Calculations on Li2CdCl4 [No. 91] with DFT (r2SCAN) yield a density of 2.96 g/cm³, an energy above competing phases of -2 meV/atom and a cohesive energy of 3.12 eV/atom. With DFT (r2SCAN), we obtain for MnCoNi6 [No. 225] a density of 8.90 g/cm³, an energy above competing phases of 4 meV/atom, a cohesive energy of 4.59 eV/atom and a states at Fermi level of 0.84 per eV per atom. With DFT (r2SCAN), we obtain for Sc2HfB4N [No. 166] a density of 6.55 g/cm³, an energy above competing phases of 39 meV/atom, a cohesive energy of 6.75 eV/atom and a states at Fermi level of 0.21 per eV per atom. With DFT (r2SCAN), we obtain for FeRh3Be16Al4 [No. 215] a density of 4.60 g/cm³, an energy above competing phases of 5 meV/atom, a cohesive energy of 4.48 eV/atom and a states at Fermi level of 0.20 per eV per atom.